Calculated properties

When the reaction MoO2(acac)2 → C10H13MoO6* + H* (by C-H scission, with the H going to the surface's N; MoO2(acac)2 = bis(acetylacetonato)dioxomolybdenum) on TiN(100) (clean surface) (1.78 nm² supercell) is calculated with r2SCAN+rVV10 (remark: crowded by its periodic images), the Bader charge of the reacting Ti atom at the transition state is 1.84 e, the Bader charge of the reacting N atom at the transition state is -1.72 e, the Bader charge of the reacting C atom at the transition state is -0.31 e and the Bader charge of the reacting H atom at the transition state is 0.32 e.

When the reaction MoF6 → MoF5* + F* on Ru(0001), with a full layer of H in fcc hollows (1.01 nm² cell, gas at 10 Pa) is calculated with transition-state theory on optB88-vdW//r2SCAN+rVV10 (remark: r2SCAN+rVV10 missed its lab check on sticking probabilities; another reaction may be faster; the saddle may be that of another motion), the log10 k_r (reverse reaction, k_r in s⁻¹) at 250 °C is 12.3.

When bis(1-dimethylamino-2-propoxo)copper adsorbed on clean (111) facet of Cu (1.48 nm² supercell, gas pressure 10 Pa) is calculated with transition-state theory on rev-vdW-DF2//r2SCAN+rVV10 (remark: this method missed its lab check on desorption; a lower, reacted state exists), the log₁₀ of the equilibrium fractional surface coverage of the undissociated molecule at 250 °C, reactions excluded is 0.0.

We ran r2SCAN+rVV10 on the reaction Mo(NtBu)2(NMe2)2 → Mo(NtBu)(NMe2)2* + NtBu* (Mo(NtBu)2(NMe2)2 = bis(tert-butylimido)bis(dimethylamido)molybdenum) on bare Co(0001) (1.47 nm² cell) (remark: not checked against measurements) and found that its energy of the adsorbed products relative to the separated reactants, with surface annealing is -3.91 eV.

When trimethylgallium adsorbed on a full inhibitor layer of aniline (bound by aniline + OH* → C6H6N* + H2O; 4.2 per nm²), less one molecule per cell, on amorphous HfO2 surface with an OH density of 6.7 nm⁻² (1.19 nm² supercell) is calculated with transition-state theory on HSE06-D3(BJ)//r2SCAN+rVV10 (remark: not checked against measurements; one patch of a glass that a learned potential made; with estimated vibrations), the Arrhenius activation energy for molecular desorption (250 °C) is 0.65 eV, the log10 k_des (k_des in s⁻¹) for desorption of the intact molecule at 150 °C is 8.3, the log10 k_des (k_des in s⁻¹) for desorption of the intact molecule at 250 °C is 9.8 and the log10 k_des (k_des in s⁻¹) for desorption of the intact molecule at 350 °C is 10.8.

When the reaction O-[C4H12NSi]* + HfCl4 → O-HfCl3* + [C4H12NSi]Cl at a full inhibitor layer of bis(dimethylamino)dimethylsilane (bound by SiMe2(NMe2)2 + H* → SiC4H12N* + C2H7N; 2.0 per nm²) on amorphous MoO3 with 4.1 × 10¹⁴ OH/cm² (model of Mo native oxide) (1.46 nm² supercell) is calculated with r2SCAN+rVV10 (remark: not checked against measurements; one patch of a glass that a learned potential made), the ΔE_r for forming the adsorbed products from the non-interacting reactants is -0.64 eV and the overall reaction energy, separated reactants to separated products is 0.34 eV.

When HfI4 adsorbed on a full inhibitor layer of pyridine (bound by pyridine → C5H4N* + ½ H2; 4.7 per nm²), less one molecule per cell, on bare W(110) (1.48 nm² cell, gas at 10 Pa) is calculated with transition-state theory on r2SCAN+rVV10 (remark: not checked against measurements; it binds more strongly between the inhibitors; with estimated vibrations), the log₁₀ of the equilibrium fractional surface coverage of the undissociated molecule at 250 °C, reactions excluded is -3.7.

We ran r2SCAN+rVV10 on HfCl4 adsorbed on a full inhibitor layer of acetic acid (bound by AcOH + OH* → C2H3O2* + H2O; 4.5 per nm²), less one molecule per cell, on hydroxylated (-111) surface of monoclinic ZrO2, with 4.5 bridging OH groups per nm² (1.33 nm² supercell) (remark: not checked against measurements) and found that its molecular ΔE_ads (negative for binding) is -2.30 eV.

We ran HSE06-D3(BJ)//r2SCAN+rVV10 on the reaction C2H5O* + H2O → EtOH + OH* at a full inhibitor layer of ethanol (bound by EtOH + OH* → C2H5O* + H2O; 4.7 per nm²) on amorphous Ta2O5 surface with an OH density of 4.7 nm⁻² (1.27 nm² supercell) (remark: r2SCAN+rVV10 missed its lab check on layers' densities and losses; one patch of a glass that a learned potential made; the slab has a lower form) and found that its activation energy from the adsorbed state is 0.66 eV, its apparent barrier (transition state vs. separated reactants) is 0.12 eV, its ΔE_r for forming the adsorbed products from the non-interacting reactants is -0.20 eV, its overall reaction energy, separated reactants to separated products is 0.38 eV and its energy required to desorb the gaseous product is 0.58 eV.

When (tert-butylimido)tris(dimethylamido)tantalum adsorbed on a full inhibitor layer of butanethiol (bound by BuSH → C4H9S* + ½ H2; 5.9 per nm²) on clean (110) facet of Mo (1.54 nm² supercell) is calculated with rev-vdW-DF2//r2SCAN+rVV10 (remark: not checked against measurements), the molecular ΔE_ads (negative for binding) is -0.55 eV.

We ran transition-state theory on r2SCAN+rVV10 on the reaction Hf(NMe2)4 → Hf(NMe2)3* + NMe2* (Hf(NMe2)4 = tetrakis(dimethylamido)hafnium) at a full inhibitor layer of (dimethylamino)trimethylsilane (bound by SiMe3(NMe2) → SiC5H14N* + H*; 2.7 per nm²) on clean CoSi2(111) whose top three atomic planes are Si, Co and Si, in that order (1.10 nm² supercell, gas pressure 10 Pa) (remark: not checked against measurements; a surface atom is drawn up, over an unknown barrier; from a constrained structure, not a true saddle; the final products' energy is unknown; with estimated vibrations) and found that its log10 of the net rate per site in s⁻¹ at 150 °C, ignoring competing reactions is -46.8, its log10 of the net rate per site in s⁻¹ at 250 °C, ignoring competing reactions is -39.4 and its log10 of the net rate per site in s⁻¹ at 350 °C, ignoring competing reactions is -34.3.

When the reaction C8H11O2Si* + H2O → C8H12O3Si + H* at a full inhibitor layer of trimethoxy(phenyl)silane (bound by SiPh(OMe)3 + H* → SiC8H11O2* + CH4O; 2.1 per nm²) on amorphous SiO2 surface with an OH density of 4.1 nm⁻² (1.45 nm² supercell, gas pressure 10 Pa) is calculated with transition-state theory on r2SCAN+rVV10 (remark: this method missed its lab check on layers' densities and losses; a higher saddle may lie on the way; one patch of a glass that a learned potential made; the slab has a lower form), the log10 of the net rate per site in s⁻¹ at 150 °C, ignoring competing reactions is -10.7, the log10 of the net rate per site in s⁻¹ at 250 °C, ignoring competing reactions is -8.7, the log10 of the net rate per site in s⁻¹ at 350 °C, ignoring competing reactions is -7.3 and the log10 of the net rate per site in s⁻¹ at 450 °C, ignoring competing reactions is -6.2.

When the reaction MoOCl4 → MoCl4* + O* on NiAl(110) (clean surface) (0.92 nm² supercell) is calculated with r2SCAN+rVV10, the Mo–O separation at the saddle point for the bond that breaks is 2.60 Å, the lower bound on the imaginary frequency along the reaction coordinate at the transition state is 63 1/cm and the zero-point energy correction to the transition-state energy relative to the separated reactants is -0.02 eV.

When the reaction Si-H* + MoOCl4 → Si-Cl* + MoHOCl3 on Si0.5Ge0.5(100)(2×1) at 1 ML H coverage (one H on each dimer atom) (1.22 nm² supercell, gas pressure 10 Pa) is calculated with transition-state theory on r2SCAN+rVV10 (remark: this method missed its lab check on sticking probabilities; a higher saddle may lie on the way; a lower path may exist; an electron probably moves on adsorption; one random arrangement of the alloy), the log10 of the net rate per site in s⁻¹ at 150 °C, ignoring competing reactions is -1.3, the log10 of the net rate per site in s⁻¹ at 250 °C, ignoring competing reactions is -1.2, the log10 of the net rate per site in s⁻¹ at 350 °C, ignoring competing reactions is -1.1 and the log10 of the net rate per site in s⁻¹ at 450 °C, ignoring competing reactions is -1.0.

We ran transition-state theory on r2SCAN+rVV10 on the reaction [C2H3O2]* + Ta(NMe2)5 → NMe2* + [C2H3O2]Ta(NMe2)4* (Ta(NMe2)5 = pentakis(dimethylamido)tantalum) at a full inhibitor layer of acetic acid (bound by AcOH → C2H3O2* + ½ H2; 5.2 per nm²) on distorted cubic TaN(100), bare (1.54 nm² supercell, gas pressure 10 Pa) (remark: not checked against measurements; a structure isn't fully relaxed; from a constrained structure, not a true saddle; its electronic state is in doubt; the final products' energy is unknown; the ideal slab's distortion is peculiar to this cell; with estimated vibrations) and found that its log10 of the net rate per site in s⁻¹ at 150 °C, ignoring competing reactions is -47.1, its log10 of the net rate per site in s⁻¹ at 250 °C, ignoring competing reactions is -39.2 and its log10 of the net rate per site in s⁻¹ at 350 °C, ignoring competing reactions is -33.8.

When the reaction Si-H* + Ru(dmbd)(CO)3 → Si-Ru(CO)3(dmbd·H)* (Ru(dmbd)(CO)3 = tricarbonyl(2,3-dimethylbutadiene)ruthenium) on Si(100)-(2×1), with one OH and one H on each dimer, and every OH on the same side of the row (1.18 nm² cell, gas at 10 Pa) is calculated with transition-state theory on ωB97M-V//r2SCAN+rVV10 (remark: r2SCAN+rVV10 missed its lab check on sticking probabilities; the saddle may be that of another motion; with estimated vibrations), the base-10 logarithm of the unimolecular rate constant from the adsorbed state in s⁻¹ at 250 °C is -3.0.